CoK2Pd2S4 [Fmmm], non-spin-polarized by GGA-PBEsol -> lattice parameter a 6.246 Å, cell length b 9.709 Å, cell length c 13.09 Å, mass per unit volume 4.002 g/cm3, average nearest-neighbor distance 2.471 Å
Ag2GaSbTe4 [C2] by HSE -> lattice parameter a 9.192 Å, cell length b 12.94 Å, cell length c 6.501 Å, mass per unit volume 5.578 g/cm3, average nearest-neighbor distance 2.730 Å, cell angle beta (conventional cell) 135.0 °